Task: estimate the HSE06 result for RbAgSe (P6_3/mmc, #194).
Answer: computed Eg (direct) 1.13 eV

Q: What does PBE give for CsMn3Te4 (P2, #3)?
A: The computed E_gap is 0.00 eV.

Q: What does r2SCAN give for LiYS2 (Cm, #8)?
A: The formation energy from the elements is -2.09 eV atom⁻¹.

Task: estimate the HSEsol result for palladium phosphide sulfide (P2_1/c, #14).
Answer: average volume per atom 17.0 Å^3/atom

Task: estimate the diffusion Monte Carlo on cohesion (with LDA's fixed nodes) result for ScHO (F-43m, #216).
Answer: atomisation energy per atom calculated with diffusion QMC 5.36 eV atom⁻¹

Q: What does r2SCAN give for CsLuSe2 (R-3m, #166)?
A: The crystal density is 6.19 g/cm3, the E_hull (compound itself excluded from the hull) is -55 meV per atom and the E_coh per atom is 4.46 eV atom⁻¹.

Q: What does r2SCAN+D4 give for butter of arsenic (Pnma, #62)?
A: The formation energy from the elements is -0.89 eV atom⁻¹.

Q: What does r2SCAN+U give for NaCa3FeO5 (C2/m, #12) (remark: the magnetic order is undecided)?
A: The maximum local magnetic moment is 4.01 μ_B, the μ_0M_s is 0.00 T and the ferromagnetic stabilization energy relative to the lowest competing magnetic order is 0.0 meV per magnetic atom.

Task: estimate the r2SCAN result for Ba3In2UO9 (P-3m1, #164).
Answer: formation energy from the elements -2.84 eV atom⁻¹

Task: estimate the r2SCAN+rVV10 result for kesterite-type Cu2ZnGeTe4.
Answer: crystal density 6.02 g/cm3, E_hull (compound itself excluded from the hull) 11 meV per atom and E_coh per atom 3.21 eV atom⁻¹
In experiments on Cu2ZnGeTe4 (stannite, I-42m), the density is 6.067 g/cm³ (300 K, X-ray).

Task: estimate the r2SCAN result for dicalcium ruthenate (Pbca, #61).
Answer: largest altermagnetic splitting between spin-up and spin-down bands 0.01 eV, mean altermagnetic spin-splitting energy ⟨ΔE⟩ 0.001 eV and energy of the lowest non-altermagnetic order relative to the lowest altermagnetic order 0.5 meV per magnetic atom

Task: estimate the r2SCAN result for NaB2CN (Pmmn, #59).
Answer: formation energy from the elements -0.65 eV atom⁻¹